First-principles data

Within r2SCAN+rVV10, MoCl5 adsorbed on a full inhibitor layer of ethanol (bound by EtOH + OH* → C2H5O* + H2O; 5.9 per nm²), less one molecule per cell, on amorphous HfO2 with 6.7 OH per nm² (1.19 nm² cell) (remark: its electronic state is in doubt; one patch of a glass that a learned potential made; the adsorbed precursor has a lower state, perhaps behind a barrier) is found to have a shortest distance from the molecule's Cl to the surface's Hf of 3.84 Å, a height of the precursor's Mo above the undisturbed layer's top heavy atom of -0.2 Å and a net Bader charge of the adsorbed molecule of -0.21 e.